Computed values

Formula; Symmetry; Theory; Remark; Energy of mixing from Pd4Ni2Ge3 and Pd4Ni2Sn3 in the Amm2 structure [meV/atom]
SnNi₂Pd₄Ge₂; Pm; MACE-MPA-0 (machine-learned potential); doubtful: the cell and its end members may not have kept one structure; -10.77